DFT results

According to TASK, a sheet of Pt4S3Se5 (remark: doubtful) has a conduction band minimum below the vacuum level of 4.04 eV. According to DFT-PBEsol, the (100) Cs2TlCl5 surface (I4mm, #107) (15.4 Å thick) has a conduction band minimum below the vacuum level of 4.89 eV. At the DFT (LDA) level, the (110) SrReO3 surface (C2/m, #12) (15.6 Å thick) shows a conduction band minimum below the vacuum level of 3.15 eV. According to DFT-HSE06, a freestanding sheet of Sn2TeSe6 has a conduction band minimum below the vacuum level of 4.90 eV. At the DFT (LDA) level, the (100) surface of Cd5S3Se2 (Immm) (3.9 Å film) shows a conduction band minimum below the vacuum level of 4.25 eV. According to HISS, the (100) Al5As3Sb2 surface (Imm2, #44) (8.3 Å thick) has a conduction band minimum below the vacuum level of 3.97 eV. At the TASK level, the (111) Rb2ReI6 surface (Fm-3m, #225) (6.5 Å thick) (remark: not the ground state) shows a conduction band minimum below the vacuum level of 3.59 eV. At the DFT-r2SCAN level, the (101) surface of SrB2C2 (I4/mcm) (8.9 Å film) shows a conduction band minimum below the vacuum level of 2.97 eV. According to DFT-HSE06, the (001) Rb2PdH2 surface (I4/mmm, #139) (19.0 Å thick) (remark: doubtful) has a conduction band minimum below the vacuum level of 0.51 eV. At the DFT (LDA) level, the (110) B2 KF surface (11.2 Å thick) shows a conduction band minimum below the vacuum level of 0.93 eV. According to DFT-HSE06, the (100) surface of Li2WO4(IV) (9.8 Å thick) has a conduction band minimum below the vacuum level of 1.54 eV. According to DFT-HSE06, the (010) surface of Ta2SnO6 (C2/m) (3.8 Å film) has a conduction band minimum below the vacuum level of 3.32 eV.